Computed values

crystal & system & method & remark & C-H bond distance [angstrom] & interatomic distance of the C-Xe bond (substrate to adsorbate) [angstrom] \\
\hline
(101) surface of α-cristobalite SiO$_{2}$ with Si-CH$_{3}$ groups at a coverage of 4.9 nm⁻² & surface C atom (bonded to 3 H, and to Xe of the adsorbate; 2.0 Å above the adsorbate-free surface's top heavy atom) beside reacted XeF2 (split into CH3FXe (with CH3 from the slab, with no bond to the surface) and F (on Si)), areal coverage of 0.61 per square nanometer & r²SCAN+rVV10 & other products may be lower & 1.08 & 2.22 \\